{"compound": "orthorhombic silicon (Si)", "space_group": "No. 63", "method": "PET-OMAD-S (machine-learned potential)", "remark": "doubtful: it includes the strain energy of another functional's geometry", "ΔE (vs. Pm-3m phase) [meV/atom]": -5.88}
{"compound": "rhombohedral potassium tantalum oxide (KTaO3)", "space_group": "No. 148", "method": "RPA@r2SCAN", "ΔE (vs. Pm-3m phase) [meV/atom]": 56.05}